At the WC level, Bi substituting for Al in B2 RuAl [Pm-3m] (1 in 16) (remark: doubtful: it includes the strain energy of another functional's geometry) shows a substitution energy of 2.7 eV.